Calculated properties

At the DFT-PBEsol level, Sc2AlGaO6 (R3) shows a density of 4.600 g/cm³, a mean distance to the nearest neighbour of 1.938 Å, a lattice constant a of 5.123 Å, a lattice constant c of 13.47 Å, a mean distance from Sc to its 6 nearest neighbours of 2.118 Å and a mean distance from Al to its 6 nearest neighbours of 1.932 Å.
According to DFT-PBEsol, MgCr2Se4 (Fd-3m) has a density of 4.944 g/cm³, a mean distance to the nearest neighbour of 2.521 Å, a lattice constant a of 10.61 Å and a mean distance from Mg to its 4 nearest neighbours of 2.545 Å.
At the DFT-r2SCAN level, Ba4O12Sn2TiZr (I4/mmm) shows a density of 6.650 g/cm³, a mean distance to the nearest neighbour of 2.207 Å, a lattice constant a of 5.828 Å, a lattice constant c of 16.44 Å, a mean distance from Ti to its 6 nearest neighbours of 1.997 Å and a mean distance from Zr to its 6 nearest neighbours of 2.106 Å.
According to DFT-PBEsol, BaCaTa2O6 (Fm-3m) has a density of 8.018 g/cm³, a mean distance to the nearest neighbour of 2.186 Å, a lattice constant a of 8.074 Å, a mean distance from Ba to its 12 nearest neighbours of 2.854 Å and a mean distance from Ca to its 12 nearest neighbours of 2.854 Å.
At the DFT-PBEsol level, Hf2O8SiSn (Pm) shows a density of 7.829 g/cm³, a mean distance to the nearest neighbour of 1.946 Å, a lattice constant a of 4.630 Å, a lattice constant b of 3.101 Å, a lattice constant c of 9.334 Å and a β of the conventional cell of 91.13 °.
At the DFT (LDA) level, InGa4AlSb6 (indium gallium aluminum antimonide) (Pm) shows a density of 5.513 g/cm³, a mean distance to the nearest neighbour of 2.635 Å, a lattice constant a of 7.504 Å, a lattice constant b of 4.355 Å, a lattice constant c of 10.61 Å and a β of the conventional cell of 90.05 °.
At the DFT-PBEsol level, Hf5Zr intermetallic (P-6m2) shows a density of 12.71 g/cm³, a mean distance to the nearest neighbour of 2.907 Å, a lattice constant a of 4.919 Å, a lattice constant c of 6.135 Å, a mean distance from Zr to its 11 nearest neighbours of 3.096 Å and a mean distance from Hf to its 11 nearest neighbours of 3.134 Å.
According to DFT-PBEsol, LiFe6Si3Ge (R3m) has a density of 6.412 g/cm³, a mean distance to the nearest neighbour of 2.386 Å, a lattice constant a of 4.872 Å, a lattice constant c of 18.86 Å, a mean distance from Ge to its 6 nearest neighbours of 2.421 Å and a mean distance from Si to its 6 nearest neighbours of 2.416 Å.
At the DFT-r2SCAN level, Mg6ZnCdS8 (magnesium zinc cadmium sulfide) (P-1) shows a density of 3.391 g/cm³, a mean distance to the nearest neighbour of 2.588 Å, a lattice constant a of 6.385 Å, a lattice constant b of 7.378 Å, a lattice constant c of 7.382 Å and a mean distance from Zn to its 6 nearest neighbours of 2.584 Å.
At the DFT-PBE level, As7Fe3NiSb (Pm) shows a density of 7.434 g/cm³, a mean distance to the nearest neighbour of 2.367 Å, a lattice constant a of 5.320 Å, a lattice constant b of 3.029 Å, a lattice constant c of 12.10 Å and a β of the conventional cell of 90.63 °.
At the DFT-PBEsol level, Al2NP (Pmn21) shows a density of 2.819 g/cm³, a mean distance to the nearest neighbour of 2.018 Å, a lattice constant a of 3.420 Å, a lattice constant b of 6.196 Å, a lattice constant c of 5.500 Å and a mean distance from Al to its nearest neighbour of 1.935 Å.
At the DFT-PBE level, MgZn3Cd2O6 (magnesium zinc cadmium oxide) (Cm) shows a density of 5.485 g/cm³, a mean distance to the nearest neighbour of 2.029 Å, a lattice constant a of 12.45 Å, a lattice constant b of 3.389 Å, a lattice constant c of 8.010 Å and a β of the conventional cell of 104.2 °.